We ran rev-vdW-DF2 on SiBr2N(CH3)2* → SiBrN(CH3)2* + Br* on the Si-terminated C54-TiSi2(111) surface (remark: this method missed its lab check) and found that its activation barrier from the adsorbed reactant is 0.46 eV.
When Ru(PF2)(PF3)(ads) → Ru(PF2)(ads) + PF3(ads) on Ru(0001) is calculated with harmonic transition-state theory on optB88-vdW//rev-vdW-DF2 (remark: the same calculation in rev-vdW-DF2 missed its lab check on barriers), the log10 of the forward rate constant in s⁻¹ (200 °C) is 10.1, the log10 of the forward rate constant in s⁻¹ (300 °C) is 10.6, the log10 of the forward rate constant in s⁻¹ (400 °C) is 10.9 and the log10 of the backward rate constant in s⁻¹ (300 °C, per site at unit coverages) is 10.4.
We ran rev-vdW-DF2 on O in place of one N atom 4.8 Å below the N-terminated ε-TaN(10-11) surface (remark: this method missed its lab check on pure metals) and found that its substitution energy (O taken from gaseous H2O minus H2, N returned to gaseous NH3 minus 3/2 H2) is 0.53 eV.
We ran r2SCAN+rVV10 on single Mn atom on free-standing monolayer 1H-MoTe2 with a single Mo vacancy (at its energetically most favourable site) and found that its distance from the sheet's mid-plane is 0.00 Å, its Bader charge of Mn is 0.71 e, its Hirshfeld moment of Mn is 2.95 μB, its net spin moment is 1 μB and its shortest Mn-Te distance is 2.64 Å.
When a Ta atom occupying a B lattice site in Al7BN8 (space group Cm, no. 8) (alloy with ordered site occupancies) is calculated with hybrid DFT (HSE06), the zero phonon line (hole capture at charge +1) is 2.99 eV, the relaxation energy (hole capture at charge +1) is 0.85 eV, the mean phonon energy (hole capture at charge +1) is 84 meV, the lower bound on the Huang Rhys factor (hole capture at charge +1) is 10.1, the classical barrier to nonradiative capture (hole capture at charge +1) is 1.34 eV and the emission peak if radiative (hole capture at charge +1) is 2.14 eV.
When a top Ni atom (originally bonded to 5 O) on NiO (100) surface, no adsorbates (periodic surface cell, 1.38 nm² in area) is calculated with r2SCAN+rVV10, the Bader charge of the Ni atom is 1.24 e and the length of the Ni atom's shortest bond to the surface is 2.05 Å.
We ran PBE0-D3(BJ)//ωB97X-D3(BJ) on the MoO2Br⁺ + Br + 2e⁻ channel in electron ionization of gaseous MoO2Br2 (remark: not checked against measurements) and found that its thermochemical threshold energy at 0 K is 12.81 eV.
When an In atom (neighbours O at 2.10, 2.16, 2.17, 2.19 and 2.22 Å; nearest metal Zn at 2.94 Å; 4.79 Å from the defect) at an O vacancy (charge +1; the missing O was bonded to 3 In and 1 Ga; nearest metals In at 1.6 Å, Ga at 2.0 Å, In at 2.5 Å, In at 2.7 Å and Zn at 3.3 Å) in amorphous multicomponent oxide with In, Ga and Zn cations in a mole ratio of 3:2:1 is calculated with LAK on r2SCAN geometries (remark: a learned potential made the glass; it may ionize in a larger cell; this form is never the stable one in HSE06), the net s spin on the atom (in its PAW sphere) is 0.009 electrons, the net p spin on the atom (in its PAW sphere) is 0.001 electrons and the net d spin on the atom (in its PAW sphere) is 0.000 electrons.
When a Zn atom (bonded to 4 O at 1.96 to 2.02 Å) in amorphous InGaZnO4 (cooled at 270 K/ps) (defect-free, quenched sample 1) is calculated with HSE06 on r2SCAN geometries (remark: such values missed their lab check; a learned potential made the glass), the quadrupole coupling C_Q of ⁶⁷Zn is 19.7 MHz.
We ran HSE06 on r2SCAN geometries on an O atom (bonded to 2 In, 1 Ga and 1 Zn; to 3 In and 1 Zn without the defect; 3.33 Å from the defect) at interstitial H (charge -1; as a hydroxyl; nearest metals Zn at 2.4 Å, Ga at 2.5 Å, In at 2.6 Å, In at 2.7 Å and In at 2.8 Å) in amorphous multicomponent oxide with In, Ga and Zn cations in a mole ratio of 5:1:3 (remark: such values missed their lab check; a learned potential made the glass; metals trap two of the electrons, and in HSE06 such forms are almost never as stable as charge +1) and found that its quadrupole coupling C_Q of ¹⁷O is -2.50 MHz.
When the 72 Ga atoms in a-Ga2O3 (defect-free quenched configuration #2) is calculated with DFT (r2SCAN) (remark: not checked against measurements; a learned potential made the glass), the standard deviation over atoms of the initial-state Ga 1s shift is 0.26 eV, the lowest initial-state Ga 1s binding-energy shift (relative to their mean) is -0.67 eV and the highest initial-state Ga 1s binding-energy shift (relative to their mean) is 0.92 eV.
When wurtzite AlN with Hf on 8.33% of the cation sites and C on 8.33% of the anion sites (stress-free, one quasi-random Al44Hf4C4N44 cell, uniform polarization reversal through the layered hexagonal structure) is calculated with r2SCAN+rVV10 (remark: not checked against measurements), the switching barrier is 191.9 meV per formula unit, the energy of the reversed state relative to the start, with the dopants left in place is 19.3 meV per formula unit and the spontaneous polarization (half the charge switched along c) is 123.8 μC/cm².
We ran hybrid DFT (HSE06) on substitutional Zn in diamond cubic silicon (charge 0, spin 1, about C3v symmetry, nucleus: Zn with 4 Si at 2.34 to 2.45 Å, part of the defect and with the most spin) (remark: the ground state is unsure; sensitive to the k-mesh) and found that its net spin on the atom (in its Voronoi cell) is 0.248 electrons, its net s spin on the atom (in its PAW sphere) is -0.005 electrons, its net p spin on the atom (in its PAW sphere) is 0.117 electrons and its net d spin on the atom (in its PAW sphere) is 0.017 electrons.
We ran r2SCAN + Boltzmann transport with a constant relaxation time on LiCaGe2 (space group Pnma) (r2SCAN structure, axes b < a < c) (remark: this method missed its lab check on Hall coefficients for a constant mean free path; so anisotropic that a polycrystal's value can lie far from the mean) and found that its ordinary weak-field Hall coefficient at 295 K (negative if electron-like) (field along a) is 4.98 ×10⁻¹⁰ m³/C, its ordinary weak-field Hall coefficient at 295 K (negative if electron-like) (field along b) is 15.2 ×10⁻¹⁰ m³/C, its ordinary weak-field Hall coefficient at 295 K (negative if electron-like) (field along c) is 5.52 ×10⁻¹⁰ m³/C and its ordinary weak-field Hall coefficient at 295 K (negative if electron-like) (averaged over directions) is 8.55 ×10⁻¹⁰ m³/C.
We ran harmonic transition-state theory on RPBE//rev-vdW-DF2 on the reaction CH3CHCH* → CH3CCH* + H* on Rh(211) and found that its log10 of the forward rate constant in s⁻¹ (200 °C) is 6.9, its log10 of the forward rate constant in s⁻¹ (300 °C) is 7.9, its log10 of the forward rate constant in s⁻¹ (400 °C) is 8.7 and its log10 of the backward rate constant in s⁻¹ (300 °C, per site at unit coverages) is 6.9.
We ran LAK + Boltzmann transport with a constant mean free path on Zr2InN (space group P63/mmc) (r2SCAN structure) (remark: not checked against measurements) and found that its transverse orbital magnetoresistance Δρ/ρ (averaged over three axes, with field times mean free path at 100 T nm) is 1.3 %, its transverse orbital magnetoresistance Δρ/ρ (averaged over three axes, with field times mean free path at 1000 T nm) is 41 %, its longitudinal orbital magnetoresistance Δρ/ρ (averaged over three axes, with field times mean free path at 100 T nm) is 0.46 % and its longitudinal orbital magnetoresistance Δρ/ρ (averaged over three axes, with field times mean free path at 1000 T nm) is 12 %.